DFT results

According to mBJ, barium yttrium gold telluride (BaYAuTe3) in Cmcm, orthorhombic has a calculated mBJ band gap of 1.02 eV.
According to r2SCAN+U, cobalt niobium oxide (CoNbO4) in I41md, tetragonal has a bulk modulus B_0 of 237 GPa.
According to r2SCAN+U+rVV10, PtTiSF6 in C2221 has a net spin moment of 0.00 μB per atom.
According to DFT-r2SCAN, ZnGeSiO5 in Pnnm, orthorhombic has a volume of 11.7 Å3/atom.